Simulation summary

According to HISS, the (100) surface of Ag2Co3Cu2 [I4mm] (4.0 Å film) has a work function of 3.98 eV.
At the BEEF-vdW level, Zr substituting for Hf (14-fold site) in Hf4O [C2/c] (1 in 24) shows a density of states within about 0.4 eV of the Fermi level of 0.614 states/eV per atom.
According to DD-RSH-CAM, P substituting for N (site 6 of 6) in Sc2In3GaN6 [Cm] (1 in 24) has a calculated widest gap near the Fermi level of 1.731 eV and a calculated gap between filled and empty levels of 1.731 eV.
According to DFT (LDA), a thin (100)-oriented layer of Co4FeGe (about 15 Å thick (on the ordered crystal's own axes)) has a density of states within about 0.2 eV of the Fermi level of 1.244 states/eV per atom, a spin polarisation near the Fermi level of -51.65 % and a largest spin moment on one atom of 2.307 μB.
According to DFT-r2SCAN, the (001) surface of ordered Ge0.25Si0.75 [Pmmn] (5.5 Å film, hydrogen-capped) has a calculated smallest direct gap of 2.258 eV.
At the DFT-PBEsol level, Br6LaRbTl2 [R3] shows a formation energy of -1.59 eV per atom.
At the DFT-HSE06 level, the (100) surface of FrRb4H5 [Immm] (6.4 Å film) shows a calculated smallest direct gap of 2.583 eV.
At the DFT-HSE06 level, the (001) surface of RbBeI3 [C2/m] (6.0 Å film) shows a calculated smallest direct gap of 5.096 eV.
According to DFT-r2SCAN, Zn substituting for Co in CoSi4 [I4/mmm] (1 in 5) has a density of states within about 0.4 eV of the Fermi level of 0.335 states/eV per atom.
At the r2SCAN+SOC level, the (100) surface of Ag2Sn [I4/mmm] (9.1 Å film) (remark: doubtful: it includes the strain energy of another functional's geometry) shows a surface energy of 0.66 J/m².
According to PET-OMat-S (machine-learned potential), the (10-10) surface of Cu2GaZr [P6_3/mmc] (3.6 Å film) has a surface energy of 1.89 J/m².
At the MEAM (force field) level, Ni6Ti7 [R-3m] shows a bulk modulus of 136 GPa.